First-principles data

Pb8S3SeTe4 (R-3m, no. 166), neutral Te vacancy (VTe) (site 1 of 2), 32 atoms per supercell, pure elements as reference
functional: HSE06
energy of formation: 2.23 eV